non-crystalline InGaZnO<sub>4</sub>, Zn atom (bonded to 5 O; 2.49 Å from the defect) at interstitial H (charge -1; as a hydroxyl; nearest metals Zn at 2.4 Å, Ga at 2.4 Å, Zn at 2.5 Å, In at 2.7 Å and In at 2.8 Å) by r2SCAN meta-GGA (remark: such values missed their lab check; a learned potential made the glass; metals trap two of the electrons, and in HSE06 such forms are almost never as stable as charge +1) -> QCC C_Q for Zn-67 -9.3 MHz, electric-field-gradient (EFG) asymmetry η 0.36
HCOOH(a) → HCOO(a) + H(a) on the W(110) facet by r2SCAN+rVV10//rev-vdW-DF2 (remark: not checked against measurements) -> ΔE<sub>r</sub> (each adsorbed species calculated separately) -1.24 eV
wurtzite AlN, silicon substitutional on nitrogen, charge 0, spin 1/2, about C1 symmetry, nucleus: Si with 4 Al at 2.22 to 2.27 Å, part of the defect and with the most spin by HSE06 hybrid DFT (remark: the isotropic part lacks core polarization) -> ²⁹Si principal hyperfine coupling constant (smallest in magnitude) 73.7 MHz, intermediate-magnitude principal value of the ²⁹Si hyperfine tensor 75.0 MHz, ²⁹Si A-tensor eigenvalue of greatest magnitude -141 MHz
reaction 1.321 NbSi2(s) + NbCl5(g) → 0.4643 Nb5Si3(s) + 5/4 SiCl4(g) by rev-vdW-DF2 (remark: this method missed its lab check, putting depositions too far uphill) -> electronic contribution to the reaction energy -0.49 eV, Δ<sub>r</sub>G at 200 °C, p<sub>i</sub> = 1 bar for every gas -0.55 eV, Δ<sub>r</sub>G at 300 °C, p<sub>i</sub> = 1 bar for every gas -0.56 eV, Δ<sub>r</sub>G at 400 °C, p<sub>i</sub> = 1 bar for every gas -0.57 eV
CuAu-ordered GaAlAs<sub>2</sub>, carbon substitutional on aluminum, chemically ordered alloy by DD-RSH-CAM (remark: this method missed its lab check) -> ε(+1/0) − E<sub>v</sub> 1.35 eV, E<sub>c</sub> − ε(+1/0) 0.68 eV, ε(0/−1) − E<sub>v</sub> 1.62 eV, E<sub>c</sub> − ε(0/−1) 0.42 eV
hydroxylated α-Al<sub>2</sub>O<sub>3</sub>(0001) termination with 15.3 μ-OH/nm², F atom (bonded to W; accepting an H bond from O; one of 5 alike) of intact adsorbed WF6, coverage 0.73 × 10¹⁴ cm⁻² by r2SCAN ΔSCF on r2SCAN+rVV10 geometries (remark: not checked against measurements; a bond of the surface opens) -> F 1s XPS shift due to initial-state effects, relative to W-bound F in WF<sub>6</sub> vapor -2.97 eV
an isolated pair of neutral Ta and Au atoms, lowest electronic state found, positive if the Au end is positive by scalar-relativistic r2SCAN -> μ(R = 0.45 Å) -2.15 D, μ(R = 0.5 Å) -2.86 D, μ(R = 0.6 Å) -3.47 D, μ(R = 0.7 Å) -4.89 D, μ(R = 0.8 Å) -1.48 D, μ(R = 0.9 Å) -1.23 D
Y- and Ta-codoped o-Hf<sub>0.5</sub>Zr<sub>0.5</sub>O<sub>2</sub> (Pca2₁), Y at 6.25% and Ta at 6.25% of the cation sublattice, fully relaxed, one Hf<sub>14</sub>Zr<sub>14</sub>Y<sub>2</sub>Ta<sub>2</sub>O<sub>64</sub> SQS, uniform shift-across (SA) switching path through Pbcm, O passing through the cation planes by r2SCAN meta-GGA (remark: the same calculation in r2SCAN+rVV10 missed its lab check; real films switch at far lower fields) -> intrinsic coercive field from the maximum slope of the switching path, forward 16.9 MV/cm, intrinsic coercive field from max. dE/dP along the path, backward switching 16.8 MV/cm
TiAlN<sub>2</sub> (I4<sub>1</sub>/amd), hydrogen interstitial migration, highest-energy transition state of (001) in-plane migration, H with 1 N and 2 Ti neighbors by r2SCAN meta-GGA -> q<sub>Bader</sub>(H) -0.13 e, H Bader volume 2.5 Å3
non-crystalline In<sub>2</sub>O<sub>3</sub>, O atom (bonded to 3 In; to 4 In without the defect; 3.60 Å from the defect) at interstitial H (charge -1; as H on metal; nearest metals In at 1.8 Å, In at 2.2 Å, In at 2.8 Å, In at 3.4 Å and In at 3.5 Å) by HSE06 on r2SCAN geometries (remark: such values missed their lab check; a learned potential made the glass; usually not the lowest form at this charge; the sign means little, as η is near 1) -> C_Q (e²qQ/h) of ¹⁷O 3.87 MHz
2-atom Co cluster on α-SiO<sub>2</sub>(101) (cristobalite) with a surface F density of 4.9 nm⁻², lowest-lying isomer found, unreacted with the support by r2SCAN+rVV10 (remark: this method missed its lab check; the flat form isn't level; the reference is hcp Co, though this method puts fcc lower) -> E/atom above the bulk metal 3.46 eV
alpha-Si<sub>3</sub>N<sub>4</sub>, interstitial gold by DD-RSH-CAM -> d<sub>NN</sub>(Au–N) at q = +1 2.24 angstrom, d<sub>NN</sub>(Au–N) at q = 0 2.41 angstrom, d<sub>NN</sub>(Au–N) at q = -1 2.63 angstrom, d<sub>NN</sub>(Au–Si) at q = -3 2.48 angstrom, d<sub>NN</sub>(Au–Si) at q = -5 2.53 angstrom